We ran harmonic transition-state theory on rev-vdW-DF2 on the dissociation of adsorbed N$_{2}$H$_{4}$ into NH$_{2}$NH* and H* on Ru(0001) bearing 1.3 2,3-dimethyl-1,3-butadiene per nm² (1.59 nm² cell, dmbd: 2,3-dimethylbutadiene) (remark: this method missed its lab check on clean surfaces' barriers; any barrier to entering the layer is left out) and found that its log₁₀ of the reaction probability per gas-surface collision at 300 °C, without blocking by the layer is 0.0.
We ran r2SCAN molecular dynamics on one impact of a neutral 25 eV Ar atom on α-cristobalite SiO2(101) with 4.9 Si-H per nm² (incident along the normal, on a line that passes 0.66 Å from H 0.8 Å above the top and 1.16 Å from Si 0.5 Å below the top, slab at 0 K, at the moment of the greatest force on the projectile) (remark: the total energy wasn't well conserved; one trajectory, not a mean) and found that its projectile kinetic energy E$_{k}$ is 6.27 eV.
We ran HSE06 on Ir on Ti's site in rutile TiO2 (P42/mnm) (net spin 3 μB at charge +2 and 2 μB at charge +1) (remark: depends on the cell's size; from an extrapolated curve; such barriers missed their lab check, and real ones can be far lower) and found that its classical electron capture barrier at charge +2 from the configuration coordinate diagram is 0.70 eV.
When a C atom (in CH3O; bonded to 3 H and O) of reacted MeOH (split into CH3O (on Zr) and H (on O)) on clean monoclinic ZrO$_{2}$(001) slab (coverage 0.93 per nm²) is calculated with r2SCAN ΔSCF on r2SCAN+rVV10 geometries (remark: not checked against measurements; the surface is metastable, as it has a lower form; other products may be lower), the C 1s binding energy shift relative to C bonded to 3 H and O in gas-phase methanol is -0.80 eV, the initial-state part of the C 1s shift (relative to C bonded to 3 H and O in gaseous MeOH) is 0.84 eV and the final-state (screening) part of the C 1s shift (relative to C bonded to 3 H and O in gaseous MeOH) is -1.64 eV.
We ran r2SCAN+rVV10 on a hexagonal wurtzite Ga$_{0.67}$Sc$_{0.33}$N(0001) slab between the Ni-terminated (001) surfaces of two NiAl electrodes shorted together (8 cation planes thick, ordered alloy with zigzag chains of the rarer cation, CsCl-type NiAl strained to fit the film, abrupt single-domain model) (remark: not checked against measurements) and found that its out-of-plane internal field E$_{int}$ in the film (positive if parallel to the polarization) is -2.3 MV/cm.
We ran r²SCAN on the recoil ejection of HfCl from the surface of aminated monoclinic HfO2(001), with 3.8 bridging NH2 and 3.8 bridging OH per nm², then modified (NH2 replaced by Cl: 0.9 per nm²) (kick along the outward normal to the group HfCl as a whole, which has 5 Hf-O bonds to the surface and whose Hf lies 2.54 Å below the highest atom, 1.06 nm² cell at 0 K) (remark: not checked against measurements) and found that its single-point removal energy of neutral HfCl with no geometry optimization is 20.19 eV.
When SiH$_{3}$CH$_{3}$* → CH$_{3}$* + SiH$_{3}$* on CH$_{2}$CHCH$_{2}$-precovered (3.4 nm⁻²) Co/Si-terminated CoSi(100) (1.17 nm² cell) is calculated with rev-vdW-DF2 (remark: not checked against measurements; the layer rearranges into a higher form than its reference, and a lower one may exist), the energy change of the surface reaction, each species adsorbed on its own is 0.28 eV.
When the reaction dmbd* → CH3C(CH)C(CH2)CH3* + H* on Al/Ru-terminated RuAl(110) (dmbd: 2,3-dimethylbutadiene) is calculated with RPBE//rev-vdW-DF2 (remark: not checked against measurements), the energy change of the surface reaction, each species adsorbed on its own is 0.07 eV.
When Sn-doped BAs (F-43m, 6.25% of B sites substituted, 2.3×10²¹ cm⁻³) (periodic array of neutral dopants, at the undoped r2SCAN lattice) is calculated with r²SCAN (remark: not checked against measurements), the change in Fermi level penetration into the conduction band caused by the spin–orbit interaction (undoped host, rigid-band model, matched electron concentration) is 0.000 eV.
We ran harmonic transition-state theory on optB88-vdW//rev-vdW-DF2 on the reaction Ni(CH2CHCH2)(Cp)* → Ni(cyclo[CCHCHCHCH])(CH2CHCH2)* + H* on Si-terminated NiSi2(111) precovered with 5.2 CH2CHCH2 per nm² (1.15 nm² cell) (remark: the same calculation in rev-vdW-DF2 missed its lab check on clean surfaces' barriers; the layer has a lower arrangement that the search missed; the saddle has no imaginary mode on a rigid slab; the surface itself rearranges; counts from the reactant's rearranged layer; the search may have missed a lower arrangement of the layer; a lower path may have been missed; may be too fast, as any rise to the separated fragments isn't counted) and found that its log₁₀ of the reaction probability per gas-surface collision at 300 °C, without blocking by the layer is -20.4.
When Li on Al's site in wurtzite AlN (P63mc) (charge 0, spin 1, about Cs symmetry, nucleus: Al with 4 N at 1.87 to 1.89 Å, 1.89 Å from the atom with the most spin, mean of 2 alike) is calculated with DD-PBE0 on HSE06 geometries, the net unpaired spin inside the atomic Voronoi polyhedron is -0.002 electrons.
We ran PBEsol ΔSCF on r2SCAN+rVV10 geometries on an N atom (in H3N2; bonded to H and N, and to 2 W of the surface) of the adsorbed product of the step N2H4 → NHNH2* + H* (N2H4 dissociates at a bond to H) on adsorbate-free W (110) facet (coverage 0.88 per nm²) (remark: its lab check passed, but had no case like this; the product may have lower forms) and found that its BE(N 1s) relative to the Fermi edge with single-line experimental calibration is 399.67 eV.
When thermal ALD of Ir on Ir(111) from Ir(hfac)(CO)2, then AlH3(N(CH3)3) (doses: 10 Pa for 2 s then 100 Pa for 10 s, with 5 s purges, hfac: hexafluoroacetylacetonate) is calculated with a mean-field microkinetic model on optB88-vdW//rev-vdW-DF2 (worse than guessing on published processes) (remark: this model missed its lab check; the model has no sink for the precursor's carbon, so any that stays limits growth; the cycles deposit an excess of the co-reactant's metal, off the film's composition, with solid IrAl favoured; the co-reactant alone keeps depositing its own metal), the net growth per cycle (GPC) of Ir at 300 °C is 2.3 atoms/nm² and the net growth per cycle (GPC) of Ir at 400 °C is 4.9 atoms/nm².
We ran HSE06 on a pair made of Sr at the Hf position and C at the O position in HZO (Pc, no. 7) (polar orthorhombic phase, Hf and Zr in alternate (001) planes, charge +1, spin 1/2, on the O site with 2 Hf and 2 Zr at a mean 2.19 Å, about C1 symmetry, nucleus: O with 1 C at 1.39 Å, 2 Hf at 2.18 to 2.34 Å and 1 Zr at 2.31 Å, 1.39 Å from the atom with the most spin) (remark: this charge is never the stable one) and found that its principal component of A(¹⁷O) with the smallest absolute value is 2.83 MHz, its ¹⁷O principal hyperfine coupling constant (middle by magnitude) is 4.83 MHz, its oxygen-17 hyperfine interaction tensor eigenvalue farthest from zero is -40.1 MHz and its core correction A$_{1c}$ to the ¹⁷O Fermi-contact hyperfine coupling is 10.4 MHz.
We ran HSE06 on the Bi–vacancy pair in silicon (charge +1, spin 1, about Cs symmetry, nucleus: Si with 3 Si at 2.34 to 2.36 Å and 1 Bi at 2.74 Å, 4.5 Å from the atom with the most spin, mean of 2 alike) (remark: the ground state is unsure; the isotropic part lacks core polarization) and found that its ²⁹Si HFC A$_{xx}$ (principal value of smallest magnitude) is -21.8 MHz, its ²⁹Si A-tensor principal component of second-largest magnitude is -22.0 MHz and its ²⁹Si HF tensor principal value A$_{ii}$ (largest in magnitude) is -43.3 MHz.
We ran r2SCAN+rVV10//rev-vdW-DF2 on Ni(CH3C(O)CHC(CH2)O)(acac) adsorbed on Ni/Si-terminated NiSi(010) (axes b < a < c) (acac: acetylacetonate) (remark: the same calculation in rev-vdW-DF2 missed its lab check) and found that its ΔE$_{f}$ [Ni(s), CH$_{4}$(g), H$_{2}$O(g), H$_{2}$(g) reference] is 8.18 eV.